Calculated properties

When the reaction O-H* + MoCl5 → O-MoCl4* + HCl at a full inhibitor layer of 2,2,6,6-tetramethyl-3,5-heptanedione (enol) (bound by Hthd + OH* → C11H19O2* + H2O; 1.4 per nm²) on amorphous SiO₂ surface with an OH density of 4.1 nm⁻² (lateral cell area 1.45 nm², under 10 Pa of gas) is calculated with transition-state theory on HSE06-D3(BJ)//r²SCAN+rVV10 (remark: not checked against measurements; one patch of a glass that a learned potential made; the reference layer relaxed to a lower form; the slab has a lower form; with estimated vibrations), the activation energy for reaction out of the adsorbed state from the Arrhenius equation at 400 °C is 1.04 eV, the log10 of the rate constant from the adsorbed state in s⁻¹ at 400 °C is 3.4, the common logarithm of the rate coefficient for the reverse process (per second) at 400 °C is 10.2 and the log10 of the probability of reaction per gas-surface collision at 400 °C is -8.2.